Simulation summary

SbVO$_4$(001) slab (#14), 10.3 Å thick / HSE06 hybrid DFT (remark: not the ground state; doubtful: it includes the strain energy of another functional's geometry) / surface energy γ 1.38 J/m2
USb (Pm-3m), (110) surface, 7.8 Å film / r2SCAN meta-GGA / surface energy γ 0.65 J/m2
GaAl$_4$As$_5$(100) slab (#119), 6.0 Å thick / HSE06 hybrid DFT / surface energy γ 0.84 J/m2
Ba$_3$Ga$_2$(110) slab (#15), 6.1 Å thick / HSE06 hybrid DFT (remark: doubtful: it includes the strain energy of another functional's geometry) / surface energy γ 0.30 J/m2
Hg2Zn2STe3 (Cm), (010) surface, 4.3 Å film / r2SCAN+D4 / surface energy γ 0.24 J/m2
Nb7Ir6 (R-3m), (10-11) surface, 4.5 Å film / DFT (PBEsol) / surface energy γ 2.99 J/m2
Sr$_2$Pd(101) slab (#140), 7.6 Å thick / r2SCAN meta-GGA (remark: doubtful: the cell's symmetry or starting geometry may have kept it from a lower structure) / surface energy γ 0.52 J/m2
Sc$_5$Ru$_4$Au(110) slab (#123), 6.8 Å thick / PET-MAD-S 1.6 (machine-learned potential) / surface energy γ 2.05 J/m2
monoclinic InSeO₃F(100) slab (P2₁/m, monoclinic), 8.4 Å thick film / r2SCAN meta-GGA / surface energy γ 0.48 J/m2
Hf$_6$Zr$_2$N(111) slab (#225), 20.6 Å thick / DFT (PBEsol) / surface energy γ 1.90 J/m2
TiCuAl(11$\bar{2}$0) slab (#187), 8.4 Å thick / PET-OMat-S (machine-learned potential) / surface energy γ 1.73 J/m2
TiNb2 (Cmcm), (001) surface, 9.5 Å film / DFT (PBEsol) / surface energy γ 2.12 J/m2
MgZr$_3$Ti$_2$(110) slab (#123), 4.3 Å thick / DFT (PBEsol) / surface energy γ 1.49 J/m2
PuNiC$_2$(010) slab (#38), 6.8 Å thick / PBEsol+SOC / surface energy γ 2.35 J/m2
IrRhNi$_2$Al$_4$(110) slab (#123), 4.1 Å thick / HSE06 hybrid DFT (remark: doubtful: it includes the strain energy of another functional's geometry) / surface energy γ 1.98 J/m2
Mn$_2$Ge(001) slab (#139), 12.3 Å thick / HSE06 hybrid DFT (remark: doubtful: it includes the strain energy of another functional's geometry) / surface energy γ 0.67 J/m2
ZrTiMn4 (P-3m1), (10-10) surface, 12.4 Å film / HSE06 hybrid DFT (remark: doubtful: it includes the strain energy of another functional's geometry) / surface energy γ 2.43 J/m2
Ba$_2$SnBi$_2$(100) slab (#127), 12.6 Å thick / DFT (PBEsol) (remark: doubtful: the reference from which the result counts may be unsound) / surface energy γ 0.46 J/m2
BaMo$_3$Te$_3$(0001) slab (#176), 6.8 Å thick / HSE06 hybrid DFT (remark: doubtful: it includes the strain energy of another functional's geometry) / surface energy γ 0.78 J/m2
SrSnO3 (Cmcm), (110) surface, 9.2 Å film / DFT (PBEsol) / surface energy γ 1.14 J/m2
Ag$_2$GeS$_2$Te(010) slab (#44), 17.8 Å thick / r2SCAN meta-GGA / surface energy γ 0.27 J/m2
MgNi$_5$P$_2$(010) slab (#71), 6.4 Å thick / DFT (PBEsol) / surface energy γ 1.95 J/m2
VGaO3 (P63/mmc), (10-10) surface, 5.5 Å film / DFT (PBEsol) / surface energy γ 0.87 J/m2
perovskite YRuO$_3$(100) slab, 11.6 Å thick / DFT (PBEsol) (remark: doubtful) / surface energy γ 1.57 J/m2
In$_2$AlBSb$_4$(010) slab (#8), 10.7 Å thick / PET-OMAD-S (machine-learned potential) / surface energy γ 0.35 J/m2
Fe3Ge2 (R-3m), (10-11) surface, 16.7 Å film / vdW-DF-cx (remark: doubtful: it includes the strain energy of another functional's geometry) / surface energy γ 1.82 J/m2
LaMn$_2$SiN(100) slab (#63), 5.7 Å thick / PET-OMat-S (machine-learned potential) (remark: not the ground state) / surface energy γ 1.54 J/m2
IrNi (I41/amd), (100) surface, 7.3 Å film / r2SCAN meta-GGA / surface energy γ 2.85 J/m2
Fe$_4$Ge(110) slab (#87), 4.4 Å thick / SevenNet-l3i5 (machine-learned potential) / surface energy γ 2.35 J/m2
ytterbium(II) bromide(001) slab (#58), 10.6 Å thick / r2SCAN meta-GGA / surface energy γ 0.45 J/m2
Y$_5$HfP$_6$(010) slab (#12), 11.7 Å thick / MACE-MPA-0 (machine-learned potential) / surface energy γ 1.42 J/m2
Ag$_2$AlBSe$_4$(100) slab (#82), 8.6 Å thick / MACE-MPA-0 (machine-learned potential) / surface energy γ 0.56 J/m2